ZrMg₁₄Ca (P4/mmm, No. 123), neutral point defect Oᵢ, supercell of 32 atoms by DFT (r2SCAN) → DOS near EF (about ±0.4 eV) 0.520 states/eV per atom
ZnAgAuPt (P4mm, No. 99), point defect Mn_Pt, on 1 of 8 sublattice sites by hybrid DFT (HSE06) → DOS near EF (about ±0.4 eV) 0.243 states/eV per atom, spin polarization around the Fermi energy -4.30 %, total magnetization of the cell 4.581 μB, maximum site-projected spin moment 4.506 μB